Simulation summary

Q: What does DFT (r2SCAN) give for a dilute Mo solute in ε-Ti2N (space group P42/mnm) (remark: it replaces Ti; with a chemical potential of -0.37 eV for the replaced atom)?
A: The enthalpy of solution from the pure element is 0.98 eV.

Q: What does DFT (r2SCAN) give for Sb at infinite dilution in TiDyGe (space group #129) (remark: it replaces Ge; with a chemical potential of -2.39 eV for the replaced atom)?
A: The enthalpy of solution from the pure element is -2.59 eV.

Q: What does DFT (r2SCAN) give for dilute substitutional boron on the germanium site in NiGe2 (space group #64) (remark: with a chemical potential of 0.0 eV for the replaced atom)?
A: The enthalpy of solution from the pure element is 1.63 eV.

Q: What does DFT (r2SCAN) give for a dilute Ga solute in Mn3B4 (space group Immm) (remark: it replaces Mn; with a chemical potential of -0.86 eV for the replaced atom)?
A: The enthalpy of solution from the pure element is 1.90 eV.